First-principles data

Task: estimate the perturbation theory (r²SCAN) result for Ga8O5(BO4)(BO3)3 in Cm, no. 8.
Answer: electronic permittivity, as AMSET was given it 3.0

Task: estimate the perturbation theory (r²SCAN) result for Na2GeSe3 in P21/c.
Answer: electronic permittivity, as AMSET was given it 4.7

Q: What does perturbation theory (r²SCAN) give for MgBe2Te3 in Cc?
A: The electronic permittivity, as AMSET was given it is 6.3.

Q: What does perturbation theory (r²SCAN) give for Ca3SnSe4 in R-3m, no. 166 (temperature: 600, bands: hse06, carriers: holes, doping: 19)?
A: The electronic permittivity, as AMSET was given it is 6.8.

Q: What does perturbation theory (r²SCAN) give for CuBSeS in Cc, no. 9 (temperature: 600, bands: hse06, carriers: holes, doping: 19)?
A: The electronic permittivity, as AMSET was given it is 8.4.

Q: What does perturbation theory (r²SCAN) give for AlSiP in P3m1, no. 156 (temperature: 600, bands: hse06, carriers: electrons, doping: 19)?
A: The electronic permittivity, as AMSET was given it is 8.9.

Task: estimate the perturbation theory (r²SCAN) result for Tl2MgSnTe4 in I-42m.
Answer: electronic permittivity, as AMSET was given it 10.5

Task: estimate the perturbation theory (r²SCAN) result for Sb2TeSe2 in C2/m.
Answer: electronic permittivity, as AMSET was given it 19.1